First-principles data

| Compound | Case | Theory | Remark | Result |
|---|---|---|---|---|
| amorphous InGaZnO4 with a low mass density of 5.53 g cm⁻³ | O atom (bonded to 3 In and 1 Ga; 3.10 Å from the defect) at an O vacancy holding one H (charge -1; as H on metal; the missing O was bonded to 4 In; nearest metals In at 1.9 Å, In at 2.0 Å, In at 2.5 Å, In at 2.7 Å and Ga at 3.6 Å) | r²SCAN | such values missed their lab check; a learned potential made the glass; metals trap two of the electrons, and in HSE06 such forms are almost never as stable as charge +1; includes a lasting rearrangement of the glass; the sign means little, as η is near 1 | NQCC C_Q for ¹⁷O -2.06 MHz; quadrupole asymmetry parameter η 0.94 |
| a-GaZnO (Ga:Zn = 1:1) | O atom (bonded to 4 Zn; 3.54 Å from the defect) at an O vacancy (charge +2; the missing O was bonded to 1 Ga and 2 Zn; nearest metals Ga at 1.8 Å, Zn at 2.1 Å, Zn at 2.2 Å, Ga at 3.2 Å and Zn at 3.5 Å) | r²SCAN | such values missed their lab check; a learned potential made the glass | NQCC C_Q for ¹⁷O -2.20 MHz; quadrupole asymmetry parameter η 0.47 |
| amorphous In-Ga-Zn oxide (In:Ga:Zn = 2:2:1) | O atom (bonded to 2 In and 1 Ga; to 3 In and 1 Ga without the defect; 1.78 Å from the defect) at interstitial H (charge -1; as a hydroxyl; nearest metals In at 2.6 Å, In at 2.6 Å, In at 2.7 Å, Ga at 2.8 Å and In at 2.8 Å) | r²SCAN | such values missed their lab check; a learned potential made the glass; it may ionize in a larger cell; metals trap two of the electrons, and in HSE06 such forms are almost never as stable as charge +1 | NQCC C_Q for ¹⁷O 4.03 MHz; quadrupole asymmetry parameter η 0.44 |
| a-In–Ga–Zn–O with cation ratio In:Ga:Zn = 2:1:1 | O atom (of a hydroxyl; neighbours Zn at 2.06 Å (which has 4 O), In at 2.23 Å (5 O), In at 2.42 Å (6 O); H at 0.978 Å; 0.98 Å from the defect) at interstitial H (charge +1; as a hydroxyl; nearest metals Zn at 2.5 Å, In at 2.7 Å, In at 2.8 Å, In at 3.2 Å and In at 3.2 Å) | r²SCAN | such values missed their lab check; a learned potential made the glass | NQCC C_Q for ¹⁷O -5.68 MHz; quadrupole asymmetry parameter η 0.16 |
| a-In–Ga–Zn–O with cation ratio In:Ga:Zn = 3:1:2 | O atom (bonded to 2 In and 1 Ga; 3.16 Å from the defect) at interstitial H (charge -1; as a hydroxyl; nearest metals Ga at 2.4 Å, In at 2.6 Å, In at 2.7 Å, Zn at 3.3 Å and In at 3.6 Å) | HSE06 on r2SCAN geometries | such values missed their lab check; a learned potential made the glass; it may ionize in a larger cell; metals trap two of the electrons, and in HSE06 such forms are almost never as stable as charge +1 | NQCC C_Q for ¹⁷O 6.03 MHz |
| amorphous In-Ga-Zn oxide (In:Ga:Zn = 4:1:1) | O atom (bonded to 1 In and 2 Ga; 3.12 Å from the defect) at interstitial H (charge -1; as H on metal; nearest metals In at 1.8 Å, Zn at 2.1 Å, In at 2.6 Å, Zn at 2.8 Å and In at 3.0 Å) | LAK on r2SCAN geometries | such values missed their lab check; a learned potential made the glass; usually not the lowest form at this charge | NQCC C_Q for ¹⁷O 4.65 MHz |
| amorphous In-Ga-Zn oxide (In:Ga:Zn = 2:1:2) | O atom (bonded to 1 In and 3 Zn; 3.04 Å from the defect) at interstitial H (charge -1; as H on metal; nearest metals In at 1.9 Å, In at 2.0 Å, Zn at 3.1 Å, Zn at 3.2 Å and In at 3.3 Å) | LAK on r2SCAN geometries | such values missed their lab check; a learned potential made the glass; the structure isn't a minimum in HSE06; usually not the lowest form at this charge | NQCC C_Q for ¹⁷O 0.95 MHz |
| a-In–Ga–Zn–O with cation ratio In:Ga:Zn = 1:1:4 | O atom (bonded to 4 Zn; 2.61 Å from the defect) at interstitial H (charge -1; as H on metal; nearest metals Ga at 1.6 Å, Zn at 2.6 Å, Zn at 2.9 Å, Zn at 3.0 Å and Zn at 3.0 Å) | LAK on r2SCAN geometries | such values missed their lab check; a learned potential made the glass; usually not the lowest form at this charge; the sign means little, as η is near 1 | NQCC C_Q for ¹⁷O 2.69 MHz |
| amorphous In-Zn oxide (In:Zn = 1:3) | O atom (bonded to 1 In and 3 Zn at 1.97 to 2.07 Å), defect-free, quenched sample 2 | HSE06 on r2SCAN geometries | such values missed their lab check; a learned potential made the glass | NQCC C_Q for ¹⁷O -2.86 MHz |
| amorphous In-Ga oxide (In:Ga = 1:1) | O atom (bonded to 2 In and 1 Ga; 2.56 Å from the defect) at interstitial H (charge -1; as H on metal; nearest metals In at 1.9 Å, In at 2.0 Å, Ga at 2.6 Å, In at 2.9 Å and Ga at 3.4 Å) | r²SCAN | such values missed their lab check; a learned potential made the glass; usually not the lowest form at this charge; includes a lasting rearrangement of the glass | NQCC C_Q for ¹⁷O 5.59 MHz; quadrupole asymmetry parameter η 0.46 |
| a-In–Ga–Zn–O with cation ratio In:Ga:Zn = 10:1:1 | O atom (bonded to 4 In; 3.78 Å from the defect) at an O vacancy (charge +2; the missing O was bonded to 4 In; nearest metals In at 2.1 Å, In at 2.3 Å, In at 2.7 Å, In at 2.9 Å and In at 3.2 Å) | LAK on r2SCAN geometries | such values missed their lab check; a learned potential made the glass | NQCC C_Q for ¹⁷O -2.44 MHz |
| a-In–Ga–Zn–O with cation ratio In:Ga:Zn = 5:1:3 | O atom (bonded to 3 In and 1 Zn at 1.99 to 2.25 Å), defect-free quenched configuration #4 | HSE06 on r2SCAN geometries | such values missed their lab check; a learned potential made the glass | NQCC C_Q for ¹⁷O -1.66 MHz |
| a-GaZnO (Ga:Zn = 1:2) | O atom (bonded to 4 Zn; 3.74 Å from the defect) at an O vacancy holding one H (charge +1; as H on metal; the missing O was bonded to 2 Ga and 1 Zn; nearest metals Ga at 1.7 Å, Zn at 2.9 Å, Ga at 3.0 Å, Zn at 3.4 Å and Zn at 3.4 Å) | LAK on r2SCAN geometries | such values missed their lab check; a learned potential made the glass | NQCC C_Q for ¹⁷O 3.99 MHz |
| amorphous In-Ga oxide (In:Ga = 3:1) | O atom (bonded to 3 In and 1 Ga at 1.91 to 2.34 Å), defect-free, quenched sample 2 | r2SCAN with semicore states | such values missed their lab check; a learned potential made the glass | NQCC C_Q for ¹⁷O 2.43 MHz |
| glassy In2O3 | O atom (bonded to 4 In; to 3 In without the defect; 2.47 Å from the defect) at interstitial H (charge -1; as H on metal; nearest metals In at 1.8 Å, In at 2.0 Å, In at 2.5 Å, In at 3.3 Å and In at 3.7 Å) | LAK on r2SCAN geometries | such values missed their lab check; a learned potential made the glass; usually not the lowest form at this charge | NQCC C_Q for ¹⁷O -1.50 MHz |
| glassy Ga2O3 | O atom (bonded to 3 Ga; 3.04 Å from the defect) at an O vacancy (charge +2; the missing O was bonded to 4 Ga; nearest metals Ga at 1.9 Å, Ga at 2.1 Å, Ga at 2.4 Å, Ga at 2.6 Å and Ga at 3.1 Å) | r²SCAN | such values missed their lab check; a learned potential made the glass | NQCC C_Q for ¹⁷O 5.83 MHz; quadrupole asymmetry parameter η 0.18 |
| a-InZnO (In:Zn = 1:1) | O atom (bonded to 2 In and 2 Zn; 2.94 Å from the defect) at an O vacancy (charge 0; the missing O was bonded to 2 In and 3 Zn; nearest metals Zn at 1.7 Å, In at 2.0 Å, Zn at 2.2 Å, Zn at 2.6 Å and In at 2.6 Å) | LAK on r2SCAN geometries | such values missed their lab check; a learned potential made the glass | NQCC C_Q for ¹⁷O -3.72 MHz |
| a-InZnO (In:Zn = 5:1) | O atom (bonded to 3 In; 3.19 Å from the defect) at an O vacancy (charge +2; the missing O was bonded to 4 In; nearest metals In at 2.3 Å, In at 2.5 Å, In at 2.6 Å, In at 2.7 Å and Zn at 3.2 Å) | HSE06 on r2SCAN geometries | such values missed their lab check; a learned potential made the glass | NQCC C_Q for ¹⁷O 6.51 MHz |
| a-In–Ga–Zn–O with cation ratio In:Ga:Zn = 1:3:6 | O atom (bonded to 1 In, 1 Ga and 2 Zn; 3.47 Å from the defect) at interstitial H (charge -1; as a hydroxyl; nearest metals Zn at 2.5 Å, Zn at 2.6 Å, In at 2.7 Å, Ga at 3.0 Å and Zn at 3.0 Å) | HSE06 on r2SCAN geometries | such values missed their lab check; a learned potential made the glass; it may ionize in a larger cell; metals trap two of the electrons, and in HSE06 such forms are almost never as stable as charge +1; includes a lasting rearrangement of the glass | NQCC C_Q for ¹⁷O 4.01 MHz |